Ca2MgIr2Sn3 (Cm, no. 8) was studied in r²SCAN, where its interband contribution to ε2 at 0.5 eV equals 61, its interband contribution to ε2 at 0.75 eV equals 43, its interband contribution to ε2 at 1 eV equals 25, its interband contribution to ε2 at 1.25 eV equals 18, its interband contribution to ε2 at 1.5 eV equals 18 and its interband contribution to ε2 at 2 eV equals 11. Within r²SCAN, Sr2MgNiIn6 (P-3m1, no. 164) is found to have an interband contribution to ε2 at 0.5 eV of 89, an interband contribution to ε2 at 0.75 eV of 51, an interband contribution to ε2 at 1 eV of 33, an interband contribution to ε2 at 1.25 eV of 25, an interband contribution to ε2 at 1.5 eV of 25 and an interband contribution to ε2 at 2 eV of 19. Within r²SCAN, Sr2Al7Si (P-4m2) is found to have an interband contribution to ε2 at 0.5 eV of 29, an interband contribution to ε2 at 0.75 eV of 26, an interband contribution to ε2 at 1 eV of 19, an interband contribution to ε2 at 1.25 eV of 23, an interband contribution to ε2 at 1.5 eV of 25 and an interband contribution to ε2 at 2 eV of 30. Ta5Nb4Rh (P4/mmm, no. 123) was studied in r²SCAN, where its interband contribution to ε2 at 3 eV equals 16 and its interband contribution to ε2 at 5 eV equals 18. Within r²SCAN, Pd8Sn2Se (C2/m, no. 12) is found to have an interband contribution to ε2 at 0.5 eV of 50, an interband contribution to ε2 at 0.75 eV of 36, an interband contribution to ε2 at 1 eV of 33, an interband contribution to ε2 at 1.25 eV of 29, an interband contribution to ε2 at 1.5 eV of 27 and an interband contribution to ε2 at 2 eV of 19. Zr5Ga2Sb (I4/mcm, no. 140) was studied in r²SCAN, where its interband contribution to ε2 at 3 eV equals 12 and its interband contribution to ε2 at 5 eV equals 9.4. Within r²SCAN, LaMgIrO6 (P312) is found to have an interband contribution to ε2 at 0.5 eV of 9.1, an interband contribution to ε2 at 0.75 eV of 0.80, an interband contribution to ε2 at 1 eV of 0.13, an interband contribution to ε2 at 1.25 eV of 1.4, an interband contribution to ε2 at 1.5 eV of 4.6 and an interband contribution to ε2 at 2 eV of 7.3. Within r²SCAN, CaPt2Zn3 (Cmcm, no. 63) is found to have an interband contribution to ε2 at 0.5 eV of 89, an interband contribution to ε2 at 0.75 eV of 60, an interband contribution to ε2 at 1 eV of 31, an interband contribution to ε2 at 1.25 eV of 19, an interband contribution to ε2 at 1.5 eV of 16 and an interband contribution to ε2 at 2 eV of 11. Within r²SCAN, Hf4Rh5Pt (C2/m, no. 12) is found to have an interband contribution to ε2 at 3 eV of 17 and an interband contribution to ε2 at 5 eV of 14. Within r²SCAN, PdAgAu2 (P4/mmm) is found to have an interband contribution to ε2 at 0.5 eV of 45, an interband contribution to ε2 at 0.75 eV of 18, an interband contribution to ε2 at 1 eV of 18, an interband contribution to ε2 at 1.25 eV of 18, an interband contribution to ε2 at 1.5 eV of 17 and an interband contribution to ε2 at 2 eV of 12. Within r²SCAN, GaZr4N3 (P63/mmc) is found to have an interband contribution to ε2 at 0.5 eV of 60, an interband contribution to ε2 at 0.75 eV of 58, an interband contribution to ε2 at 1 eV of 60, an interband contribution to ε2 at 1.25 eV of 38, an interband contribution to ε2 at 1.5 eV of 33 and an interband contribution to ε2 at 2 eV of 26. Within r²SCAN, W4Pt5Cu (P4/mmm, no. 123) is found to have an interband contribution to ε2 at 3 eV of 21 and an interband contribution to ε2 at 5 eV of 12. Co5Zn2AlB2 (P4/mbm, no. 127) was studied in r²SCAN, where its interband contribution to ε2 at 0.5 eV equals 60, its interband contribution to ε2 at 0.75 eV equals 33, its interband contribution to ε2 at 1 eV equals 24, its interband contribution to ε2 at 1.25 eV equals 22, its interband contribution to ε2 at 1.5 eV equals 23 and its interband contribution to ε2 at 2 eV equals 16. ZrAgAu (Imm2, no. 44) was studied in r²SCAN, where its interband contribution to ε2 at 0.5 eV equals 10, its interband contribution to ε2 at 0.75 eV equals 15, its interband contribution to ε2 at 1 eV equals 23, its interband contribution to ε2 at 1.25 eV equals 25, its interband contribution to ε2 at 1.5 eV equals 25 and its interband contribution to ε2 at 2 eV equals 24. TcO2F (Imma, no. 74) was studied in r²SCAN, where its interband contribution to ε2 at 3 eV equals 2.4 and its interband contribution to ε2 at 5 eV equals 3.5. Within r²SCAN, Mn7GaN2 (P4/mmm, no. 123) is found to have an interband contribution to ε2 at 0.5 eV of 36, an interband contribution to ε2 at 0.75 eV of 28, an interband contribution to ε2 at 1 eV of 28, an interband contribution to ε2 at 1.25 eV of 20, an interband contribution to ε2 at 1.5 eV of 18 and an interband contribution to ε2 at 2 eV of 17.